First-principles data

compound, symmetry, system, functional, work function [eV]
Y₆CN₂, C2/m, (101̄)-oriented surface, r2SCAN, 2.98
MnGaGe, P4/nmm, (111)-oriented surface, r2SCAN, 4.31
Ba4LaO5, I4/m, (001) surface, r2SCAN, 2.53
Ti₃PdAl₄, P4/mmm, (001)-oriented surface, r2SCAN, 4.34